Simulation summary

| formula | space group | case | method | total energy per atom referenced to zero strain [meV atom⁻¹] | mean in-plane normal stress in the tension-positive convention [GPa] |
|---|---|---|---|---|---|
| Ba₂SnTiO₆ | No. 123 | -1.6% equibiaxial strain in (001) | DFT (PBE) | 7.145 | -5.094 |